DFT results

Task: estimate the optB88-vdW result for 2H-tungsten diselenide ((0001) plane strained biaxially by +1.2%).
Answer: energy relative to the unstrained structure 3.897 meV per atom and mean in-plane stress (negative in compression) 2.427 GPa

Task: estimate the PET-OMAD-S (machine-learned potential) result for lithium lanthanum tungstate [I-4, tetragonal] ((001) plane strained biaxially by -3%).
Answer: energy relative to the unstrained structure 10.45 meV per atom and mean in-plane stress (negative in compression) -4.646 GPa

Task: estimate the GFN1-xTB (tight binding) result for anatase TiO2 [I41/amd] (-3% biaxial strain in the (100) plane, other dimensions held).
Answer: energy relative to the unstrained structure 16.89 meV per atom and mean in-plane stress (negative in compression) -9.720 GPa

Q: What does MACE-MPA-0 (machine-learned potential) give for In2GaAlO6 [R3, rhombohedral] (ε_[1-100] = +2.4%, uniaxial)?
A: The energy relative to the unstrained structure is 4.423 meV per atom and the uniaxial tensile stress (negative in compression) is 5.303 GPa.